{"formula": "ZrSnS4", "sg": "Cm", "case": "two-dimensional crystal, thickness of 4 layers", "xc": "r2SCAN+SOC", "electron affinity [eV]": 6.23}
{"formula": "Ir3Co", "case": "(100) thin film, ≈8 Å thick, Co → Fe substitution at the outermost Co sites", "xc": "HSE06", "remark": "doubtful", "spin polarisation near the Fermi level [%]": -15.67}
{"formula": "CoPd5(100) surface", "sg": "Cmmm", "case": "film 7.6 angstroms in thickness", "xc": "r2SCAN", "calculated band gap [eV]": 0.00}
{"formula": "zinc blende mercury telluride", "xc": "N12", "calculated gap between filled and empty levels [eV]": 0.000}